Computed values

compound & space group & system & functional & remark & result \\
\hline
HfCoGe & Pnma & (001) surface, 3.6 Å film & HISS & doubtful: it includes the strain energy of another functional's geometry & specific surface energy 2.53 J m⁻² \\
ilmenite NiO$_3$Ti & - & substitutional La impurity at the Ti site, 1 out of 8 & WC & not the ground state & theoretical largest energy gap near the Fermi level 0.661 eV; theoretical energy gap between occupied and unoccupied states 0.000 eV \\
CrGe (chromium germanide) & P6/mmm & (10$\bar{1}$0) face, 10.0-Å-thick slab & HISS & doubtful: it includes the strain energy of another functional's geometry & specific surface energy 1.81 J m⁻² \\
Ti$_3$IrO (titanium iridium oxide) & Cmcm & (110) face, 11.4-Å-thick slab & EV93 & - & theoretical band gap 0.00 eV \\
Ag$_2$FeS$_4$Si & Pc & neutral S vacancy (site 3 of 4), cell size N$_{atoms}$ = 32 & DFT (PBEsol) & - & avg. 1NN radial relaxation around the defect (+ outward, − inward) -0.608 angstrom; largest host-atom relaxation distance 1.127 angstrom \\
NOTi$_6$ & P$\bar{3}$1c & (10$\bar{1}$0) face, 8.9-Å-thick slab & r2SCAN meta-GGA & - & average distance from each atom to its closest neighbor 2.041 angstrom; film thickness measured between the outermost atomic centers 7.268 angstrom; shortest nearest-neighbor distance 1.953 angstrom \\
Rb$_6$SeTe$_5$ & P31m & - & HSE06 hybrid DFT & - & theoretical density 3.617 g/cm3; average distance from each atom to its closest neighbor 3.177 angstrom; a 9.920 angstrom; cell length c 6.625 angstrom; average Se nearest-neighbor distance 2.583 angstrom; average Te nearest-neighbor distance 2.749 angstrom \\
intermetallic Ca$_4$In$_3$ & R$\bar{3}$ & (11$\bar{2}$0) face, 14.5-Å-thick slab & r2SCAN meta-GGA & - & specific surface energy 0.70 J m⁻² \\
Zr$_2$WTiTe$_8$ (zirconium tungsten titanium telluride) & C2/m & - & rev-vdW-DF2 & - & formation energy -0.57 eV per atom \\
CuNi$_2$O$_6$Te & R3 & neutral Ni antisite on the Te site, cell size N$_{atoms}$ = 40 & PBEsol+U & - & near-Fermi-level density of states (DOS, window half-width ≈ 0.4 eV) 0.329 states/eV per atom; spin polarisation of the electronic states near the Fermi level 10.84 %; total spin moment per cell 2.953 μ_B; largest single-site spin moment (m$_{max}$) 1.736 μ_B \\
TiNb2Mo3 & P4/mmm & Ta substituting for Nb, 1 in 8 & HSE06 hybrid DFT & doubtful: it includes the strain energy of another functional's geometry & ΔE$_{sub}$ -0.12 eV \\
BiSc$_5$Si$_2$ & Fmmm & substitutional Sb impurity at the Si site, 1 out of 8 & r2SCAN meta-GGA & - & ΔE$_{sub}$ -0.13 eV \\
LaAuO & P4/nmm & (101) surface, 3.5 Å film & HSE12s & - & EA 2.27 eV \\
intermetallic W$_2$Ru$_3$Ir$_3$ & Pm & - & DFT (PBEsol) & - & near-Fermi-level density of states (DOS, window half-width ≈ 0.4 eV) 0.554 states/eV per atom \\
intermetallic Y$_3$Pt$_{12}$Sn & P4/mmm & neutral Sn self-interstitial, cell size N$_{atoms}$ = 32 & DFT (PBEsol) & - & near-Fermi-level density of states (DOS, window half-width ≈ 0.4 eV) 0.404 states/eV per atom \\
GeO$_8$Ti$_3$ & P2 & - & HSEsol & - & theoretical largest energy gap near the Fermi level 3.710 eV; theoretical energy gap between occupied and unoccupied states 3.710 eV \\